First-principles data

compound; symmetry; case; theory; remark; result
B2 YRh; Pm-3m; (100) surface, ending in half a plane of Rh over Y; r2SCAN meta-GGA; -; surface energy 1.7 J/m²
Ruddlesden–Popper Ba3Hf2S7(1 0 0); No. 139; terminated by Ba3Hf2S7 over Ba3Hf2S7, from the bulk band edges; HSE06 hybrid DFT; -; electron affinity 3.8 eV
Mg3SeS2; No. 71; native magnesium interstitial (Mg_i); r2SCAN with HSE06 band edges; further charges may be stable; emission width at 300 K (hole capture at charge +1) 0.51 eV
Sc3GaO6; No. 148; nickel dopant on a scandium site (Ni_Sc); r2SCAN with HSE06 band edges; -; unpaired electrons (charge -3) 0.00
hexagonal CrSi2(10-10); -; terminated by 2 Si over Si, from the bulk band edges; HSE06 hybrid DFT; -; electron affinity 3.3 eV
LuBiO3; No. 15; hydrogen interstitial (H_i); HSE06 hybrid DFT; -; "transition level above valence band (+1/-1) 3.31 eV; transition level below conduction band (+1/-1) 0.79 eV"
24R-SiC; No. 160; nickel dopant on a silicon site (Ni_Si), at (0, 0, 0.71), Wyckoff 3a; r2SCAN with HSE06 band edges; -; "unpaired electrons (charge +2) 0.00; unpaired electrons (charge +1) 1; unpaired electrons (charge 0) 2; unpaired electrons (charge -1) 3"
La2YRhO6; No. 14; yttrium monovacancy (V_Y); r2SCAN with HSE06 band edges; further charges may be stable; "unpaired electrons (charge -2) 1; unpaired electrons (charge -3) 0.00"
LaY15O24(0 0 1); No. 5; terminated by YO2 over O, from the bulk band edges; r2SCAN meta-GGA; -; electron affinity 0.6 eV
Ba7Fe(BO3)6(1 0 0); No. 2; terminated by B over O, from the bulk band edges; r2SCAN meta-GGA; -; ionization potential 5.2 eV
CuMg2GaS4; I-42m; S vacancy; DD-RSH-CAM; -; "transition level above valence band (+2/0) 1.62 eV; transition level below conduction band (+2/0) 2.34 eV; transition level above valence band (0/-1) 3.80 eV; transition level below conduction band (0/-1) 0.16 eV; transition level above valence band (-1/-2) 3.95 eV; transition level below conduction band (-1/-2) 0.01 eV"
Sr3AlAs3; No. 64; magnesium dopant on an aluminum site (Mg_Al), at the defect's most favorable μ limit; r2SCAN+rVV10 with HSE06 band edges; further charges may be stable; "formation energy with Fermi level at valence band top (charge 0) 0.91 eV; formation energy with Fermi level at valence band top (charge -1) 1.13 eV"